Simulation summary

When [MoO(H3SiO4)(OH)2(H2O)2]⁰(aq) (distorted octahedral, doublet, ligand bound by 1 O, protonated at O ×3; ligand, in any protonation state: silicate) is calculated with B3LYP-D4/C-PCM with no outer waters, the bond distance R(Mo–O) to the ligand is 1.998 Å, the Mo–O(oxo) bond distance is 1.686 Å, the shortest bond distance r(Mo–OH) is 1.937 Å, the longest Mo–O(hydroxo) distance is 1.950 Å, the r_min(Mo–O_water) is 2.158 Å and the maximum Mo–O distance to coordinated water is 2.620 Å.